Simulation summary

With RPBE//rev-vdW-DF2, we obtain for H adatom on Mo(321) precovered with 3.0 (CH3)3CN per nm² (1.67 nm² cell) (remark: the same calculation in rev-vdW-DF2 missed its lab check on clean surfaces; the layer has a lower arrangement that the search missed; the search may have missed a lower arrangement of the layer; the clean surface's cell may differ in width) a change in adsorption energy from the clean surface (positive if weaker) of -0.04 eV.
Calculations on N2 adsorbate on Ru(0001) predosed with 1.3 dmpd per square nanometre (1.59 nm² cell, dmpd: 2,4-dimethylpentadienyl) with rev-vdW-DF2 (remark: this method missed its lab check on clean surfaces; the clean surface's cell may differ in width) yield a change in adsorption energy from the clean surface (positive if weaker) of 0.00 eV.